Rb2K2BeP2 [R-3m] by r2SCAN+rVV10 → density-of-states mass of conduction electrons 0.32 m₀, effective density of states in the conduction band at 300 K 4.6e+18 cm^-3, energy separation to the next conduction band 1.66 eV, m_h 2.7 m₀, hole density-of-states effective mass 5.9 m₀, effective DOS N_v (T = 300 K) 3.6e+20 cm^-3